RbNb2PS10 (space group Pc, no. 7) was studied in r²SCAN, where its elastic constant (C46) equals -2.4 GPa.
Within r²SCAN, Mg2RhIr (space group Fm-3m) is found to have an elastic constant (C11) of 209 GPa, an elastic constant (C12) of 110 GPa and an elastic constant (C44) of 91.6 GPa.
Within r²SCAN, SrYMg2Au4 (space group R-3m, no. 166) is found to have an elastic constant (C11) of 111 GPa, an elastic constant (C12) of 57.5 GPa, an elastic constant (C13) of 43.9 GPa, an elastic constant (C33) of 65.1 GPa, an elastic constant (C44) of 27.2 GPa and an elastic constant (C14) of -4.4 GPa.
Mg3BN3 (space group P63/m) was studied in r²SCAN, where its elastic constant (C11) equals 295 GPa, its elastic constant (C12) equals 59.6 GPa, its elastic constant (C13) equals 95.9 GPa, its elastic constant (C33) equals 193 GPa and its elastic constant (C44) equals 100 GPa.
Within r²SCAN, Ca2Pt3AuZn4 (space group P-4m2, no. 115) is found to have an elastic constant (C11) of 125 GPa, an elastic constant (C12) of 78.8 GPa, an elastic constant (C13) of 99.2 GPa, an elastic constant (C33) of 154 GPa, an elastic constant (C44) of 28.6 GPa and an elastic constant (C66) of 32.8 GPa.
BaSr2ZrO5 (space group Immm) was studied in r²SCAN, where its elastic constant (C44) equals 52.4 GPa, its elastic constant (C55) equals 60.7 GPa and its elastic constant (C66) equals 21.5 GPa.
Within r2SCAN+rVV10, Gd2Te3 (space group Pnma, no. 62) is found to have an elastic constant (C44) of 36.2 GPa, an elastic constant (C55) of 28.6 GPa and an elastic constant (C66) of 32.7 GPa.
Within r2SCAN+rVV10, C4H9N9O5 (space group P-1, no. 2) is found to have an elastic constant (C11) of 20.8 GPa, an elastic constant (C12) of 14.3 GPa, an elastic constant (C13) of 13.2 GPa, an elastic constant (C22) of 58.7 GPa, an elastic constant (C23) of 28.4 GPa and an elastic constant (C33) of 90.6 GPa.
Within r2SCAN+rVV10, BaTm2S4 (space group Pnma, no. 62) is found to have an elastic constant (C11) of 113 GPa, an elastic constant (C12) of 38.7 GPa, an elastic constant (C13) of 44.6 GPa, an elastic constant (C22) of 132 GPa, an elastic constant (C23) of 52.4 GPa and an elastic constant (C33) of 124 GPa.
Within r2SCAN+rVV10, BaAuScSe3 (space group P21/m, no. 11) is found to have an elastic constant (C11) of 61.7 GPa, an elastic constant (C12) of 32.0 GPa, an elastic constant (C13) of 44.7 GPa, an elastic constant (C22) of 105 GPa, an elastic constant (C23) of 39.0 GPa and an elastic constant (C33) of 85.4 GPa.
Within r²SCAN, Y2Cu (space group Pnma, no. 62) is found to have an elastic constant (C44) of 36.4 GPa, an elastic constant (C55) of 8.4 GPa and an elastic constant (C66) of 36.6 GPa.
FeTiO3 (space group Cc) was studied in r2SCAN+U, where its elastic constant (C11) equals 329 GPa, its elastic constant (C12) equals 138 GPa, its elastic constant (C13) equals 128 GPa, its elastic constant (C22) equals 304 GPa, its elastic constant (C23) equals 114 GPa and its elastic constant (C33) equals 248 GPa.